DFT results

We ran LDA+U on La2TiNiO6 in #123 and found that its theoretical E_gap is 0.00 eV. When tritin tetranitride in #220 is calculated with PET-OMat-S (machine-learned potential), the heat of formation is 0.28 eV atom⁻¹.